Simulation summary

Cd$_2$STe [Pm], silver dopant on a cadmium site (site 4 of 6), substitution level 1/12 by hybrid DFT (HSE06) -> theoretical width of the largest electronic gap close to E$_F$ 0.758 eV, theoretical gap between the highest occupied and lowest unoccupied levels 0.000 eV
Na$_3$VO$_3$S [R3c] by revPBE0 -> theoretical width of the largest electronic gap close to E$_F$ 5.125 eV, theoretical gap between the highest occupied and lowest unoccupied levels 5.125 eV
BeZn3Te4 [I-42m], I substituting for Te, 1 in 16 by hybrid DFT (HSE06) -> theoretical width of the largest electronic gap close to E$_F$ 2.500 eV, theoretical gap between the highest occupied and lowest unoccupied levels 0.000 eV
Mo$_4$S$_5$Se$_2$Te, sheet by DFT (r2SCAN) -> theoretical width of the largest electronic gap close to E$_F$ 1.569 eV, theoretical gap between the highest occupied and lowest unoccupied levels 1.569 eV
Mg$_2$Cd$_4$Se$_3$Te$_3$ [Cm] by DD-r²SCANH -> theoretical width of the largest electronic gap close to E$_F$ 1.863 eV, theoretical gap between the highest occupied and lowest unoccupied levels 1.863 eV
6H-ZnS, nickel dopant on a zinc site (site 2 of 3), substitution level 1/18 by N12 -> theoretical width of the largest electronic gap close to E$_F$ 1.509 eV, theoretical gap between the highest occupied and lowest unoccupied levels 0.000 eV; vs experiment: undoped ZnS (6H, P63mc): band gap 3.84 eV
corundum-type In$_2$O$_3$ [R$\bar{3}$c] by HSE12 -> theoretical width of the largest electronic gap close to E$_F$ 3.216 eV, theoretical gap between the highest occupied and lowest unoccupied levels 3.216 eV; vs experiment: band gap 3.0 eV (corundum type, approximate)
KAlS$_2$ [C2] by hybrid DFT (HSE06) -> theoretical width of the largest electronic gap close to E$_F$ 4.332 eV, theoretical gap between the highest occupied and lowest unoccupied levels 4.332 eV